Simulation summary

Calculations on a free-standing wurtzite (P6_3mc) AlN(10-10) slab with 6 cation layers (2×1 cell, with 2 HCl taken up on each face per 31 Å² cell) with r2SCAN on r2SCAN+rVV10 geometries (remark: not checked against measurements) yield a surface energy (mean of both faces, relative to the crystal and free HCl at 0 K) of -0.79 J/m^2, an excess energy over bulk wurtzite (space group P63mc) and isolated HCl at 0 K of -127.2 meV per cation and an average adsorption energy E$_{ads}$ per HCl molecule, referenced to the clean slab (negative if favourable) of -3.118 eV.